First-principles data

hybrid DFT (HSE06) run on Cu₂FeSiSe₄ [I4̄2m, #121] finished: HSE06 BTE mean free path Λ_50 at 50% thermal conductivity accumulation at room temperature = 124.3 nm, 4ph share of the total scattering rate of heat-carrying phonons at room temperature (HSE06 phonon BTE) = 13.9 %